Calculated properties

At the rev-vdW-DF2 level, the band of the Si-O stretch of OH bonded to Ru and Si (one mode per cell) at the reacting site after the step O-Ru(C5H5)* + H2O → O-Ru(OH)* + CpH (earlier: RuCp2 binds at O-H and loses Cp as CpH) on α-cristobalite SiO2(101) with a single-silanol density of 4.9 nm⁻² (1.6 nm² surface cell) (remark: not checked against measurements; the product may have lower forms) shows an infrared intensity I⊥ (per cell, field perpendicular to the surface plane) of 11 km/mol.